Simulation summary

1. B2NP (No. 160), (0001) biaxial strain, ε = +2%: DFT-r2SCAN volume per atom 9 Å³/atom